GAM predicts that an AlGa$_2$Mn$_3$(100) slab [Cmmm, orthorhombic] (7.6 Å film) has a largest single-site spin moment (m$_{max}$) of 3.803 μ_B.

rVV10 predicts that an ultrathin sheet of Bi$_2$SSb$_2$Te$_5$ [P2/m, monoclinic] (2 layers) has an electron effective mass m* of 0.09 mₑ.